Calculated properties

* tetragonal La2HgO2 (I4/mmm): DFT (r2SCAN) area-weighted mean surface energy from the Wulff construction 0.69 J m⁻², ECS flatness 1.36, elongation of the Wulff shape 1, equilibrium morphology sphericity 0.88, E_form (5 nm NP) -2.536 eV per atom
* ScBO3 (C2/c): DFT (r2SCAN) computed band-gap energy 4.85 eV
* triclinic La2HfTaO7F (P-1): hybrid DFT (HSE06) computed band-gap energy 5.78 eV
* cubic Cs3Ge13Si4 (Fd-3m): DFT (r2SCAN) net spin moment 0.00 μB per atom